Calculated properties

Within r2SCAN meta-GGA, rhodochrosite (MnCO3) [R-3c, no. 167] (+2% equibiaxial strain in (10-10), other strain components zero) is found to have a ⟨dNN⟩ of 1.476 angstrom, a distance from oxygen to the closest atom in its first coordination shell of 1.295 angstrom and a longest O–neighbour distance in the first coordination sphere of 1.295 angstrom.